Relaxed structures from a DFT study of an N vacancy near the interface of Si3N4 on GaN(1-100)

They can include metastable forms and reference structures, such as a clean host or a free molecule. Learned potentials proposed many of the starting structures, and made any amorphous part.

A periodic cell (Ga80H18N149Si50, net moment 1 μB), relaxed in HSE06:
297
Lattice="12.7344 0 0 0 10.3688 0 -0.7444 -0.0573 24.4299" pbc="T T T"
Ga 4.681 2.399 0.443
Ga 7.786 2.58 0.445
Ga 10.938 2.43 0.53
N 4.556 4.449 0.521
N 1.424 9.594 0.615
Ga 1.459 2.514 0.651
N 1.285 4.562 0.692
N 7.69 4.596 0.7
N 10.844 9.682 0.692
N 10.825 4.45 0.759
N 4.735 9.672 0.85
Ga 1.279 7.673 0.915
Ga 4.551 7.733 0.931
Ga 10.834 7.716 0.933
Ga 7.711 7.697 0.967
N 7.771 9.635 0.98
N 9.336 1.941 1.544
Ga 12.54 10.325 1.52
N 3.087 1.904 1.579
N 12.54 1.911 1.557
N 6.258 1.965 1.56
Ga 2.95 5.119 1.561
Ga 3.03 10.312 1.634
Ga 9.354 0.002 1.736
Ga 6.096 5.111 1.68
Ga 9.272 5.126 1.749
Ga 12.443 5.134 1.701
Ga 6.22 0.026 1.792
N 6.098 7.043 1.841
N 2.915 7.066 1.755
N 9.281 7.065 1.882
N 12.414 7.093 1.851
Ga 3.013 2.532 3.417
Ga 6.191 2.545 3.428
Ga 12.523 2.534 3.437
Ga 9.338 2.55 3.447
N 2.949 4.484 3.412
N 12.527 9.713 3.423
N 6.135 4.483 3.5
N 12.494 4.487 3.527
N 2.975 9.655 3.468
N 9.298 4.492 3.564
Ga 2.947 7.684 3.581
Ga 6.12 7.7 3.633
Ga 9.31 7.746 3.649
Ga 12.48 7.754 3.621
N 6.172 9.669 3.583
N 9.357 9.71 3.554
N 4.594 1.87 4.333
N 1.402 1.922 4.367
N 7.758 1.926 4.41
N 10.936 1.926 4.394
Ga 1.383 5.131 4.413
Ga 1.382 10.335 4.378
Ga 4.553 10.309 4.418
Ga 10.963 10.346 4.423
Ga 4.519 5.008 4.467
Ga 7.701 5.148 4.477
Ga 10.909 5.143 4.467
N 4.523 7.011 4.532
N 1.351 7.089 4.489
N 7.716 7.097 4.538
N 10.903 7.099 4.537
Ga 7.759 10.344 4.467
Ga 4.56 2.632 6.14
Ga 1.407 2.578 6.229
N 1.382 9.713 6.229
Ga 7.728 2.587 6.265
Ga 10.935 2.565 6.257
N 1.461 4.534 6.277
N 7.648 4.538 6.319
N 10.915 4.516 6.306
Ga 1.367 7.748 6.305
Ga 10.91 7.744 6.347
Ga 4.546 7.754 6.326
Ga 7.726 7.765 6.346
N 4.546 9.709 6.255
N 7.748 9.724 6.287
N 10.953 9.708 6.266
Ga 2.964 -0.001 7.164
Ga 6.134 0.014 7.152
Ga 9.352 -0.013 7.17
N -0.186 1.937 7.179
N 9.335 1.945 7.187
N 3.006 1.972 7.162
N 6.115 1.99 7.18
Ga -0.184 5.145 7.197
Ga 9.289 5.154 7.229
N -0.219 7.1 7.221
N 2.951 7.142 7.234
N 9.308 7.106 7.248
Ga -0.188 10.347 7.183
Ga 3.091 5.192 7.251
Ga 6.042 5.212 7.293
N 6.138 7.162 7.262
Ga -0.185 2.548 9.044
Ga 2.993 2.597 9.026
Ga 9.345 2.568 9.046
N -0.202 4.5 9.032
Ga -0.237 7.739 9.044
N -0.178 9.696 9.021
N 2.966 9.739 9.003
N 9.346 9.697 8.98
N 6.15 9.76 8.97
Ga 6.155 2.609 9.059
N 2.992 4.54 9.086
N 6.153 4.547 9.11
N 9.295 4.516 9.067
Ga 9.289 7.741 9.079
Ga 2.957 7.781 9.057
Ga 6.136 7.804 9.091
Ga 7.759 0.001 9.87
Ga 4.568 0.054 9.875
Ga 10.916 5.108 9.945
N 10.896 7.062 9.939
Ga 10.938 10.303 9.904
N 1.425 1.923 9.984
N 10.951 1.891 9.962
N 4.556 2.008 10.012
N 7.759 1.962 9.987
Ga 1.378 5.148 9.969
Ga 4.58 5.193 10.043
N 1.356 7.11 9.951
N 4.538 7.149 9.992
N 7.698 7.126 10.045
Ga 1.401 10.338 9.988
Ga 7.722 5.174 10.06
N 7.759 9.7 11.636
N 4.617 9.793 11.645
N 10.949 9.599 11.684
Ga 1.463 2.537 11.832
Ga 10.977 2.47 11.823
N 10.905 4.412 11.751
N 1.407 4.481 11.791
Ga 1.298 7.747 11.758
Ga 10.836 7.655 11.764
Ga 4.488 7.838 11.794
Ga 7.799 2.609 11.855
Ga 4.568 2.685 11.877
N 4.612 4.632 11.902
N 7.664 4.561 11.918
Ga 7.657 7.777 11.903
N 1.438 9.705 11.851
Ga 6.228 0.058 12.548
N 6.177 1.979 12.647
N -0.299 6.973 12.637
Ga 9.362 10.158 12.616
N -0.093 1.862 12.747
Ga -0.234 4.971 12.712
N 2.856 7.112 12.709
Ga -0.226 10.258 12.741
Ga 3.14 -0.023 12.768
N 9.384 1.748 12.784
Ga 9.339 4.968 12.793
Ga 2.943 5.178 12.774
N 9.276 6.951 12.768
N 6.006 7.383 12.941
N 3.035 1.94 12.981
Ga 6.124 5.312 13.052
H 6.173 2.159 13.651
N 3.848 9.174 14.139
H 11.976 9.879 14.133
Si 2.675 7.991 14.233
N 8.966 9.205 14.198
Si -0.295 7.43 14.305
N 9.305 3.888 14.372
N -0.309 4.051 14.352
N 3.167 4.356 14.423
Si 9.281 7.55 14.445
Si 5.46 8.562 14.357
N 6.377 9.978 14.373
Si 9.586 2.199 14.506
Si -0.102 2.391 14.455
N 1.062 8.455 14.619
Si 2.91 2.673 14.652
N 6.018 5.006 14.997
N 10.883 7.518 14.968
N 11.171 1.78 15.113
Si 7.885 10.047 15.183
N 1.4 2.151 15.395
N 0.288 6.294 15.426
H 11.176 0.861 15.537
Si 4.475 4.43 15.531
N 8.422 6.325 15.489
N 8.591 1.234 15.623
N 2.881 7.157 15.693
N 4.267 2.662 15.81
N 5.578 7.585 15.757
Si 9.179 4.687 15.856
Si -0.363 4.83 15.852
H 10.94 7.275 15.949
Si 6.76 6.312 16.035
Si 1.278 7.451 16.097
H 7.325 3.525 16.464
N 10.774 4.859 16.515
N 7.706 9.045 16.54
Si 4.199 7.123 16.696
H 6.732 8.789 16.671
N 2.219 0.112 16.907
N 8.254 3.561 16.88
N 4.265 5.38 16.99
Si 1.611 1.757 17.14
H 1.573 4.867 17.123
N 0.634 4.502 17.237
Si 8.651 1.883 17.291
Si 4.414 2.246 17.474
N 0.791 8.024 17.572
H 9.907 9.783 17.6
N 6.609 6.261 17.895
Si 1.032 9.723 17.865
N 12.038 9.946 17.947
N 4.774 0.607 18.032
Si 8.528 9.469 17.951
N 2.838 2.525 18.14
Si 10.86 5.339 18.127
N 3.841 8.103 18.083
Si 3.423 9.847 18.105
N 5.617 3.293 18.236
N 7.731 0.669 18.295
N 0.231 1.996 18.271
N 10.095 2.111 18.28
Si 5.372 5.094 18.252
N 10.902 7.032 18.311
Si 12.077 8.211 18.47
Si 11.495 1.045 18.711
Si 0.363 3.696 18.725
H 2.339 6.186 18.852
Si 6.204 0.279 19.02
N 9.332 5.13 18.976
N 8.457 8.076 18.962
N 11.569 4.215 19.24
N 2.086 9.845 19.244
Si 6.854 7.511 19.273
Si 9.957 3.515 19.41
Si 9.532 6.838 19.392
Si 3.419 6.997 19.409
N 6.038 9.008 19.398
N 4.767 5.855 19.709
Si 5.79 2.77 19.903
Si 2.75 2.887 19.86
N 1.561 4.17 19.915
H 7.504 4.349 19.895
N -0.151 8.363 20.078
H 5.345 8.937 20.136
N 11.042 0.453 20.363
N 6.013 1.174 20.505
N 4.307 3.268 20.497
Si 1.478 8.919 20.52
N 6.951 3.839 20.587
N 2.812 7.82 20.811
N 9.442 2.824 20.93
N 2.106 1.812 21
H 12.058 3.352 20.953
N 9.967 6.88 21.012
N 6.879 7.227 21.001
Si 4.775 4.797 21.109
H 10.67 6.169 21.221
Si 11.867 9.5 21.166
H 6.965 6.265 21.288
H 2.764 1.147 21.379
N -0.648 2.531 21.547
Si 1.742 4.971 21.466
Si 10.611 1.702 21.555
N 0.688 9.767 21.808
Si 8.016 3.227 21.877
N 3.344 5.211 21.875
Si 0.943 2.312 22.145
Si 5.882 1.002 22.294
N 1.153 6.376 22.362
Si 9.774 7.818 22.39
Si 6.934 8.259 22.444
H 11.554 3.898 22.472
Si 2.614 7.432 22.5
N 10.969 9.051 22.528
N 1.204 3.907 22.66
N 5.574 4.844 22.681
N 8.509 9.023 22.651
N 5.739 9.58 22.668
N 7.111 2.097 22.903
N 8.442 4.592 22.861
N 11.442 4.838 22.866
N 2.682 9.167 23.105
N 10.129 1.312 23.195
N 4.422 1.24 23.294
Si 0.32 5.184 23.428
Si 4.068 5.28 23.429
Si 9.829 10.011 23.386
Si 1.21 10.066 23.382
Si 6.988 5.323 23.524
Si 4.18 9.907 23.526
N 1.004 1.374 23.553
Si 9.944 5.148 23.587
N 6.887 7.02 23.648
N 9.883 6.811 23.736
N 3.735 6.91 23.682
H 0.005 6.8 24.089
H 6.967 9.833 24.425

A periodic cell (Ga80H18N149Si50, charge -1), relaxed in HSE06:
297
Lattice="12.7344 0 0 0 10.3688 0 -0.7444 -0.0573 24.4299" pbc="T T T"
Ga 4.681 2.384 0.441
Ga 7.789 2.57 0.444
Ga 10.94 2.426 0.54
N 4.556 4.435 0.506
N 1.421 9.583 0.609
Ga 1.456 2.505 0.65
N 1.275 4.553 0.681
N 7.695 4.587 0.687
N 10.845 9.676 0.692
N 10.825 4.445 0.76
N 4.738 9.658 0.842
Ga 1.281 7.664 0.922
Ga 4.553 7.719 0.932
Ga 10.834 7.708 0.94
Ga 7.709 7.686 0.972
N 7.777 9.623 0.976
N 6.265 1.942 1.537
N 9.338 1.934 1.544
Ga 12.542 10.317 1.527
N 3.082 1.883 1.556
N 12.54 1.904 1.559
Ga 2.946 5.102 1.556
Ga 3.032 10.294 1.638
Ga 6.098 5.096 1.674
Ga 12.447 5.125 1.712
N 2.916 7.05 1.749
Ga 9.354 10.363 1.741
Ga 6.222 0.005 1.796
Ga 9.268 5.116 1.758
N 6.098 7.028 1.835
N 9.281 7.056 1.883
N 12.415 7.086 1.853
Ga 3.018 2.511 3.402
Ga 6.192 2.523 3.41
Ga 12.53 2.53 3.447
N 2.935 4.459 3.375
N 12.528 9.706 3.423
Ga 9.336 2.545 3.457
N 6.154 4.458 3.464
N 12.498 4.482 3.536
N 2.969 9.615 3.459
N 9.299 4.485 3.572
Ga 2.962 7.64 3.592
Ga 6.11 7.654 3.645
Ga 12.486 7.744 3.628
N 6.183 9.627 3.575
N 9.36 9.701 3.555
Ga 9.306 7.736 3.656
N 4.599 1.796 4.26
N 1.407 1.912 4.365
N 7.758 1.915 4.407
N 10.938 1.922 4.396
Ga 1.406 5.115 4.429
Ga 1.39 10.325 4.378
Ga 4.557 10.269 4.401
Ga 10.965 10.341 4.427
Ga 4.521 4.865 4.507
Ga 7.683 5.131 4.49
Ga 10.911 5.139 4.476
N 4.524 6.949 4.549
N 1.351 7.078 4.493
N 7.719 7.084 4.543
N 10.904 7.097 4.538
Ga 7.754 10.333 4.468
Ga 4.557 2.697 6.038
Ga 1.432 2.596 6.233
N 1.383 9.718 6.229
N 4.546 9.7 6.246
Ga 7.705 2.602 6.266
Ga 10.936 2.573 6.26
N 1.506 4.548 6.297
N 7.603 4.55 6.338
N 10.915 4.523 6.316
Ga 1.373 7.749 6.311
Ga 4.546 7.742 6.333
N 7.748 9.729 6.288
N 10.954 9.71 6.27
Ga 10.911 7.743 6.35
Ga 7.721 7.765 6.351
Ga 6.123 0.029 7.143
N 3.027 1.982 7.15
Ga -0.182 -0.011 7.178
Ga 2.976 0.014 7.154
Ga 9.348 -0.004 7.165
N -0.18 1.948 7.177
N 6.094 2 7.165
N 9.33 1.955 7.184
Ga -0.156 5.148 7.193
Ga 9.26 5.156 7.225
N -0.219 7.105 7.223
Ga 3.233 5.228 7.309
Ga 5.902 5.239 7.334
N 9.31 7.111 7.251
N 2.939 7.181 7.252
N 6.151 7.196 7.277
Ga -0.182 2.56 9.039
Ga 2.999 2.613 9.012
Ga 6.148 2.626 9.04
Ga 9.341 2.58 9.04
N -0.202 4.511 9.038
Ga -0.235 7.747 9.041
N -0.177 9.707 9.021
N 9.345 9.707 8.98
N 2.968 9.76 9.007
N 6.148 9.78 8.973
N 2.979 4.547 9.144
N 9.295 4.527 9.072
Ga 9.287 7.75 9.076
Ga 2.955 7.802 9.061
Ga 6.137 7.822 9.092
N 6.164 4.554 9.156
Ga 7.756 0.015 9.866
Ga 4.568 0.071 9.876
Ga 10.916 5.119 9.938
N 10.896 7.074 9.942
Ga 10.938 10.314 9.897
Ga 1.403 -0.016 9.983
N 1.426 1.934 9.984
N 10.951 1.901 9.96
N 4.556 2.02 10.015
N 7.758 1.973 9.985
Ga 1.375 5.159 9.979
N 1.352 7.124 9.961
N 4.538 7.161 10.001
Ga 4.581 5.198 10.06
Ga 7.723 5.184 10.065
N 7.701 7.14 10.054
N 7.758 9.712 11.638
N 4.617 9.805 11.65
N 10.949 9.611 11.683
Ga 10.976 2.482 11.815
Ga 1.462 2.551 11.826
Ga 7.794 2.622 11.844
N 10.903 4.424 11.752
N 1.398 4.494 11.81
Ga 10.836 7.666 11.761
Ga 1.297 7.759 11.759
Ga 4.488 7.849 11.794
Ga 4.569 2.697 11.87
N 4.611 4.644 11.928
N 7.668 4.573 11.932
Ga 7.657 7.789 11.902
N 1.438 9.717 11.854
Ga 6.228 0.071 12.547
N 6.177 1.991 12.648
N -0.303 6.987 12.646
Ga 9.36 10.17 12.611
N -0.094 1.873 12.746
Ga -0.24 4.982 12.717
N 2.854 7.124 12.716
Ga -0.227 10.269 12.733
Ga 3.14 -0.012 12.767
N 9.383 1.759 12.783
Ga 9.341 4.978 12.795
Ga 2.938 5.188 12.782
N 9.278 6.963 12.774
N 6.006 7.395 12.948
N 3.034 1.952 12.983
Ga 6.126 5.318 13.054
H 6.175 2.175 13.65
N 3.847 9.187 14.148
H 11.985 9.884 14.128
Si 2.675 8.003 14.236
N 8.972 9.218 14.199
Si -0.298 7.442 14.31
N 9.309 3.896 14.377
N -0.314 4.056 14.357
N 3.158 4.366 14.436
Si 9.282 7.561 14.447
Si 5.461 8.57 14.356
N 6.378 9.986 14.375
Si 9.586 2.207 14.502
Si -0.104 2.396 14.452
Si 2.907 2.681 14.65
N 1.061 8.463 14.631
N 6.018 5.011 15.004
N 10.882 7.531 14.98
N 11.17 1.783 15.113
Si 7.886 10.055 15.181
N 1.399 2.154 15.396
N 0.285 6.301 15.43
H 11.175 0.859 15.524
Si 4.473 4.436 15.533
N 8.422 6.332 15.493
N 8.591 1.242 15.623
N 2.882 7.163 15.694
N 4.267 2.667 15.809
N 5.58 7.593 15.761
Si 9.178 4.693 15.858
Si -0.365 4.835 15.853
Si 6.759 6.317 16.035
H 10.937 7.279 15.958
Si 1.279 7.454 16.099
H 7.325 3.532 16.475
N 10.774 4.864 16.518
N 7.71 9.051 16.538
Si 4.2 7.128 16.696
H 6.738 8.788 16.665
N 2.218 0.113 16.908
N 8.256 3.567 16.886
N 4.264 5.386 16.993
Si 1.611 1.759 17.137
H 1.572 4.867 17.122
N 0.633 4.504 17.237
Si 8.654 1.888 17.29
Si 4.413 2.249 17.47
N 0.794 8.024 17.576
H 9.909 9.786 17.602
N 6.61 6.264 17.896
Si 1.034 9.723 17.867
N 12.04 9.945 17.947
N 4.774 0.608 18.027
Si 8.53 9.473 17.95
N 2.838 2.524 18.138
Si 10.86 5.342 18.129
N 3.842 8.106 18.085
Si 3.424 9.849 18.106
N 5.617 3.295 18.232
N 7.733 0.673 18.293
N 0.232 1.996 18.271
N 10.098 2.112 18.279
Si 5.373 5.096 18.252
N 10.903 7.035 18.313
Si 12.079 8.211 18.471
Si 11.496 1.044 18.712
Si 0.364 3.696 18.725
H 2.341 6.186 18.848
Si 6.205 0.28 19.016
N 9.333 5.131 18.98
N 8.459 8.079 18.96
N 11.57 4.217 19.24
N 2.087 9.846 19.245
Si 6.857 7.512 19.271
Si 9.958 3.515 19.412
Si 9.533 6.84 19.395
Si 3.419 6.997 19.409
N 6.041 9.01 19.393
N 4.766 5.855 19.709
Si 5.793 2.769 19.899
Si 2.751 2.886 19.859
N 1.563 4.17 19.911
H 7.509 4.347 19.89
N -0.149 8.361 20.077
H 5.357 8.941 20.141
N 11.039 0.444 20.36
N 6.012 1.173 20.499
N 4.31 3.266 20.49
Si 1.48 8.918 20.521
N 6.957 3.834 20.58
N 2.811 7.816 20.81
N 9.443 2.819 20.927
N 2.113 1.814 21.005
H 12.051 3.36 20.957
N 9.968 6.881 21.013
N 6.881 7.226 20.997
Si 4.771 4.795 21.107
H 10.661 6.16 21.227
Si 11.866 9.495 21.167
H 6.946 6.263 21.285
H 2.786 1.177 21.407
N -0.648 2.524 21.527
Si 1.738 4.97 21.467
Si 10.61 1.696 21.553
N 0.687 9.764 21.806
Si 8.017 3.223 21.874
N 3.34 5.198 21.873
Si 0.937 2.309 22.141
Si 5.88 0.996 22.29
N 1.151 6.375 22.359
Si 9.775 7.814 22.395
Si 6.937 8.255 22.446
H 11.545 3.898 22.468
Si 2.611 7.431 22.502
N 10.971 9.046 22.529
N 8.511 9.02 22.649
N 1.19 3.906 22.652
N 5.576 4.845 22.672
N 5.741 9.574 22.661
N 7.111 2.091 22.895
N 8.444 4.59 22.852
N 11.434 4.839 22.855
N 2.679 9.164 23.099
N 10.13 1.308 23.191
N 4.416 1.231 23.278
Si 0.312 5.183 23.429
Si 4.067 5.273 23.427
Si 9.832 10.008 23.39
Si 1.205 10.062 23.383
N 0.988 1.369 23.545
Si 6.991 5.318 23.521
Si 4.18 9.898 23.523
Si 9.942 5.143 23.591
N 6.891 7.015 23.646
N 9.883 6.807 23.738
N 3.737 6.905 23.675
H -0.002 6.783 24.096
H 6.975 9.826 24.424

A periodic cell (Ga80H18N149Si50, charge +2, net moment 1 μB), relaxed in HSE06:
297
Lattice="12.7344 0 0 0 10.3688 0 -0.7444 -0.0573 24.4299" pbc="T T T"
H 7.707 9.899 -0.001
Ga 4.683 2.417 0.447
Ga 7.787 2.59 0.447
Ga 10.94 2.437 0.52
N 4.558 4.466 0.529
N 1.429 9.608 0.618
Ga 1.465 2.526 0.654
N 1.296 4.573 0.697
N 7.689 4.604 0.706
N 10.845 9.69 0.692
N 10.828 4.455 0.753
Ga 1.278 7.686 0.904
Ga 10.836 7.725 0.926
Ga 4.552 7.75 0.928
N 4.733 9.688 0.857
Ga 7.715 7.708 0.966
N 7.767 9.646 0.985
N 9.338 1.947 1.542
Ga 12.541 10.334 1.51
N 3.095 1.928 1.603
N 12.543 1.919 1.553
N 6.252 1.989 1.583
Ga 2.953 5.137 1.556
Ga 3.029 10.336 1.629
Ga 9.356 0.009 1.73
Ga 6.1 5.126 1.674
Ga 9.281 5.135 1.734
Ga 12.442 5.143 1.684
Ga 6.219 0.051 1.787
N 2.914 7.083 1.758
N 6.098 7.058 1.845
N 12.417 7.099 1.845
N 9.284 7.072 1.879
Ga 12.518 2.537 3.424
Ga 3.012 2.553 3.435
Ga 6.19 2.565 3.446
Ga 9.342 2.552 3.434
N 2.968 4.51 3.449
N 12.528 9.717 3.422
N 6.121 4.507 3.526
N 9.302 4.493 3.55
N 12.493 4.49 3.512
N 2.981 9.699 3.476
Ga 2.928 7.736 3.562
Ga 6.135 7.752 3.615
Ga 9.317 7.751 3.641
Ga 12.475 7.76 3.61
N 6.162 9.715 3.591
N 9.356 9.713 3.554
N 1.399 1.93 4.368
N 7.761 1.931 4.411
N 10.937 1.925 4.391
N 4.59 1.95 4.417
Ga 1.363 5.144 4.393
Ga 4.526 5.165 4.377
Ga 1.373 10.344 4.374
Ga 4.55 10.347 4.435
Ga 10.964 10.345 4.416
Ga 10.91 5.14 4.451
Ga 7.721 5.159 4.452
N 1.352 7.098 4.481
N 4.522 7.092 4.507
N 7.712 7.104 4.528
N 10.904 7.095 4.532
Ga 7.766 10.35 4.463
Ga 10.937 2.548 6.248
Ga 1.38 2.554 6.221
N 1.403 4.509 6.249
N 1.38 9.7 6.229
Ga 4.572 2.538 6.256
Ga 7.758 2.559 6.256
N 7.705 4.51 6.288
N 10.915 4.5 6.293
Ga 1.36 7.739 6.294
Ga 7.728 7.748 6.332
Ga 10.911 7.737 6.336
Ga 4.539 7.76 6.315
N 4.546 9.712 6.269
N 7.751 9.703 6.286
N 10.955 9.695 6.262
N -0.193 1.917 7.184
N 9.345 1.921 7.192
N 2.981 1.951 7.181
N 6.151 1.957 7.205
Ga -0.214 5.134 7.193
Ga 9.32 5.138 7.221
Ga 2.962 5.152 7.202
Ga 6.168 5.166 7.243
N -0.22 7.088 7.22
N 2.96 7.093 7.216
N 6.118 7.1 7.237
N 9.306 7.089 7.241
Ga -0.193 10.329 7.184
Ga 2.949 10.343 7.171
Ga 6.151 10.35 7.159
Ga 9.36 10.334 7.166
Ga -0.188 2.532 9.043
Ga 9.35 2.544 9.045
Ga 2.984 2.577 9.038
N -0.205 4.484 9.028
N 2.997 4.527 9.035
Ga -0.24 7.723 9.04
Ga 2.951 7.75 9.045
N -0.178 9.679 9.025
N 2.962 9.708 9.002
N 6.154 9.719 8.971
N 9.352 9.675 8.979
Ga 6.161 2.579 9.072
N 6.136 4.524 9.054
N 9.294 4.493 9.059
Ga 9.292 7.721 9.066
Ga 6.127 7.763 9.073
Ga 4.564 0.025 9.864
Ga 10.914 5.09 9.944
N 10.89 7.044 9.938
N 1.353 7.091 9.948
Ga 7.765 10.34 9.857
Ga 10.942 10.288 9.902
N 1.423 1.909 9.989
N 7.762 1.934 9.995
N 10.951 1.874 9.969
N 4.556 1.983 10.009
Ga 1.376 5.133 9.957
Ga 7.718 5.142 10.037
Ga 4.575 5.171 10.018
N 4.533 7.12 9.978
N 7.693 7.092 10.024
Ga 1.4 10.322 9.988
N 7.769 9.662 11.63
N 4.618 9.766 11.636
N 10.95 9.586 11.694
Ga 1.464 2.529 11.835
Ga 10.987 2.463 11.822
N 10.905 4.403 11.752
N 1.411 4.476 11.778
Ga 10.832 7.644 11.753
Ga 1.296 7.737 11.754
Ga 4.475 7.811 11.777
Ga 7.795 2.583 11.856
Ga 4.561 2.659 11.878
N 7.655 4.533 11.897
N 4.609 4.606 11.877
Ga 7.642 7.733 11.867
N 1.441 9.693 11.851
Ga 6.228 0.034 12.506
N -0.316 6.978 12.643
Ga 9.363 10.166 12.576
N 6.174 1.946 12.653
Ga -0.23 4.974 12.711
N 2.854 7.104 12.706
Ga -0.212 10.268 12.742
N 9.385 1.732 12.791
N -0.092 1.87 12.752
Ga 9.33 4.928 12.779
Ga 2.945 5.165 12.766
N 9.266 6.923 12.77
Ga 3.143 10.327 12.766
N 6.002 7.343 12.918
N 3.036 1.919 12.978
Ga 6.116 5.271 13.042
H 6.167 2.133 13.656
N 3.883 9.151 14.138
H 11.989 9.914 14.136
Si 2.681 7.983 14.236
N 8.895 9.172 14.189
Si -0.314 7.499 14.288
Si 5.473 8.479 14.327
N 6.471 9.868 14.31
N 9.29 3.871 14.37
N -0.294 4.071 14.354
N 3.175 4.34 14.409
Si 9.241 7.462 14.439
Si 9.597 2.19 14.512
Si -0.092 2.406 14.463
N 1.071 8.472 14.611
Si 2.912 2.659 14.653
N 10.838 7.753 14.935
N 6.02 4.978 14.985
N 11.179 1.792 15.118
Si 7.878 10.069 15.26
N 1.402 2.153 15.395
N 0.175 6.362 15.437
Si 4.475 4.41 15.527
N 8.41 6.3 15.487
H 11.201 0.907 15.606
N 8.617 1.213 15.644
N 2.853 7.125 15.685
N 4.272 2.645 15.804
N 5.576 7.555 15.75
Si 9.171 4.655 15.866
Si -0.385 4.854 15.852
Si 6.741 6.271 16.046
H 10.901 7.743 15.951
Si 1.253 7.458 16.096
H 7.307 3.501 16.486
N 10.756 4.858 16.509
N 7.704 9.048 16.577
Si 4.179 7.106 16.692
H 6.751 8.709 16.671
N 2.218 0.114 16.9
N 8.244 3.538 16.882
N 4.266 5.367 16.98
Si 1.614 1.76 17.145
H 1.574 4.88 17.102
N 0.628 4.533 17.222
Si 8.657 1.88 17.336
Si 4.414 2.242 17.477
N 0.787 8.032 17.573
H 9.898 9.78 17.64
N 6.61 6.244 17.885
Si 1.032 9.729 17.866
N 12.037 9.955 17.945
N 4.776 0.602 18.025
Si 8.521 9.469 18.003
N 2.84 2.532 18.135
Si 10.85 5.356 18.12
N 3.836 8.1 18.066
Si 3.423 9.846 18.099
N 5.619 3.288 18.234
N 7.726 0.671 18.317
N 0.232 2.013 18.264
N 10.102 2.12 18.29
Si 5.369 5.084 18.252
N 10.889 7.052 18.302
Si 12.076 8.218 18.482
Si 11.505 1.055 18.722
Si 0.366 3.717 18.715
H 2.35 6.184 18.856
Si 6.189 0.276 19.036
N 9.326 5.137 18.972
N 8.437 8.065 18.979
N 11.571 4.236 19.229
N 2.089 9.852 19.24
Si 6.832 7.498 19.29
Si 9.966 3.532 19.421
Si 9.528 6.841 19.401
Si 3.423 7.006 19.41
N 6.021 9.002 19.407
N 4.785 5.874 19.704
Si 5.788 2.774 19.909
Si 2.751 2.899 19.857
N 1.563 4.182 19.908
H 7.505 4.35 19.895
N -0.146 8.372 20.083
H 5.343 8.938 20.162
N 11.048 0.463 20.366
N 6.001 1.178 20.512
N 4.307 3.287 20.49
Si 1.484 8.931 20.522
N 6.952 3.842 20.588
N 2.82 7.835 20.808
N 9.45 2.838 20.936
N 2.112 1.821 20.996
H 12.072 3.362 20.96
N 9.977 6.887 21.014
N 6.875 7.226 21.015
Si 4.784 4.811 21.109
H 10.692 6.186 21.222
Si 11.872 9.51 21.172
H 6.979 6.268 21.306
H 2.772 1.154 21.369
Si 1.747 4.985 21.46
Si 10.619 1.714 21.559
N -0.638 2.539 21.551
N 0.694 9.783 21.809
Si 8.019 3.235 21.88
N 3.351 5.236 21.867
Si 0.956 2.321 22.147
Si 5.884 1.01 22.303
N 1.157 6.388 22.357
Si 9.777 7.827 22.391
H 11.565 3.902 22.478
Si 2.62 7.439 22.497
Si 6.935 8.267 22.451
N 10.972 9.059 22.531
N 1.218 3.919 22.658
N 5.575 4.848 22.686
N 8.511 9.03 22.654
N 5.741 9.59 22.676
N 7.114 2.105 22.908
N 8.442 4.6 22.864
N 11.451 4.844 22.869
N 2.686 9.174 23.107
N 10.134 1.322 23.196
N 4.428 1.252 23.309
Si 0.33 5.193 23.422
Si 4.069 5.293 23.427
Si 9.829 10.02 23.384
Si 1.218 10.078 23.382
Si 6.989 5.332 23.526
Si 4.181 9.918 23.53
N 1.027 1.388 23.561
Si 9.949 5.156 23.58
N 9.885 6.817 23.735
N 3.735 6.919 23.686
N 6.886 7.028 23.654
H 0.011 6.815 24.079
